Simulation summary

At the DFT-r2SCAN level, sodium on the aluminum site (Na$_{Al}$) in monoclinic ordered Ga$_{0.125}$Al$_{0.875}$N in Cm (ordered alloy, Wyckoff position 2a, coordinated by 4 N at an average distance of 1.90 Å) shows a distance from the Na atom to its nearest neighbour, N (charge -1) of 2.16 Å, a displacement of the Na atom from the lattice site (charge -1) of 0.05 Å, a distance from the Na atom to its nearest neighbour, N (charge -2) of 2.17 Å and a displacement of the Na atom from the lattice site (charge -2) of 0.01 Å.

At the DFT-r2SCAN level, sodium at an interstitial site (Na$_{i}$) in monoclinic ordered In$_{0.125}$Al$_{0.875}$N in Cm (alloy with ordered site occupancies) shows a distance from the Na atom to its nearest neighbour, N (charge +1) of 2.10 Å.